HSE06 gives Ca2Ni4PAs3 (C222) a N(E) within ~0.4 eV of E_F of 0.423 states/eV per atom.